With r²SCAN+rVV10, we obtain for a free-standing ZrO2 slab (parent phase: tetragonal P42/nmc, orientation: (001), cation layers: 6) (indices for (a, b, c) = (3.6, 3.6, 5.2) Å, substitutional NH on O sites, 2 per 26 Å² on each side) (remark: not checked against measurements) a surface stress along the cell's 5.08 Å edge (positive if tensile) of -1.51 N/m, a surface stress perpendicular to the cell's 5.08 Å edge (positive if tensile) of -1.41 N/m and a magnitude of the shear surface stress along the cell's 5.08 Å edge of 4.68 N/m.